Simulation summary

- diopside (CaMgSi2O6) (C2/c), +1.5% uniaxial strain along [010]: rigid-ion Morse (force field) E$_{strain}$ 1.017 meV atom⁻¹, axial stress under uniaxial loading (tensile positive) 1.909 GPa
- MgZnGeO4 (Imma), +2% uniaxial strain along [100], other dimensions held: MACE-MPA-0 (machine-learned potential) E$_{strain}$ 3.517 meV atom⁻¹, axial stress under uniaxial loading (tensile positive) 5.054 GPa